First-principles data

Calculations on monoclinic CaI4Tl2 [#12] (-1.2% strain applied along the [010] axis) with HSE06 yield a calculated direct gap Eg,dir of 3.547 eV.

Calculations on tetragonal BaLi2Se2 [#139] with HSE06 yield a calculated direct gap Eg,dir of 2.599 eV.

With LDA, we obtain for tetragonal As2Ca2CsRb [#99] (keeping the CsRbCa2P2 lattice) a calculated direct gap Eg,dir of 1.488 eV.

With DD-RSH-CAM, we obtain for orthorhombic Cu6S4Se4SnW [#44] a calculated direct gap Eg,dir of 1.861 eV.